First-principles data

When RbCdSbBr2Cl4 (C2, monoclinic) is calculated with PBEsol (remark: doubtful), the mean electron effective mass is 1.19 m_e.
We ran MGGAC on ordered Cs0.5Li0.5I (Immm, orthorhombic) and found that its mean electron effective mass is 0.70 m_e.
We ran r2SCAN on SrIn2SnO6 (R-3, rhombohedral) and found that its mean electron effective mass is 0.34 m_e.
When Ca4Al3GaAs4O4 (Cm, monoclinic) is calculated with HSE06, the mean electron effective mass is 0.30 m_e.
We ran r2SCAN on MgAg2SnSe4 (C2, monoclinic) and found that its mean electron effective mass is 0.12 m_e.
We ran TM on Rb2AgCoCl6 (P-3m1, trigonal) and found that its mean electron effective mass is 2.07 m_e.
When Al3GaSb2As2 (Amm2) is calculated with mTASK, the mean electron effective mass is 0.18 m_e.
When Cd3Zn2S3Te2 (I-4m2, tetragonal) is calculated with LDA, the mean electron effective mass is 0.06 m_e.
When Ba3SrIn2Ga2O10 (P1, triclinic) is calculated with PBEsol, the mean electron effective mass is 0.27 m_e.
We ran PBEsol on Na2Ta2Se3Te (Cm, monoclinic) (remark: doubtful) and found that its mean electron effective mass is 0.46 m_e.
When Rb2TlBr3 (Immm, orthorhombic) is calculated with AM05, the mean electron effective mass is 0.61 m_e.
We ran HSE06 on Ba2Sr4TiO8 (I4/mmm, tetragonal) and found that its mean electron effective mass is 0.59 m_e.
When an isolated sheet of ZrSn2S5Se (Cm, monoclinic) (1L) is calculated with LDA, the mean electron effective mass is 0.60 m_e.
When an isolated sheet of Cu2MoSe4 (I-42m, tetragonal) (1L) is calculated with LDA, the mean electron effective mass is 1.00 m_e.
We ran GAM on a sheet of H3CdSI3 (P1) (2 layers) and found that its mean electron effective mass is 0.40 m_e.
When K2In2IBr5 (P1, triclinic) is calculated with r2SCAN (remark: doubtful), the mean electron effective mass is 0.46 m_e.
We ran HLE16 on W3S4Te2 (Cm, monoclinic) (remark: doubtful) and found that its mean electron effective mass is 0.80 m_e.
We ran HSE12 on Ga4AlP4As (I-4m2) (remark: doubtful) and found that its mean electron effective mass is 0.36 m_e.
When Ti4Ru6Bi2SbAs (Cm, monoclinic) is calculated with PBEsol (remark: doubtful: the gap is so narrow that the bands may be inverted), the mean electron effective mass is 0.66 m_e.
When InGaAl4P2Sb4 (Cm) is calculated with r2SCAN, the mean electron effective mass is 0.20 m_e.
We ran r2SCAN on Bi4Se3O4 (Amm2) and found that its mean electron effective mass is 0.44 m_e.
We ran r2SCAN+rVV10 on an isolated sheet of SnPtSe4 (C2/m, monoclinic) (1L) and found that its mean electron effective mass is 0.44 m_e.
When CrTe2I (C2/m, monoclinic) is calculated with HISS, the mean electron effective mass is 0.38 m_e.
We ran r2SCAN on Lu5Sc3C6 (P1, triclinic) (remark: doubtful) and found that its mean electron effective mass is 0.22 m_e.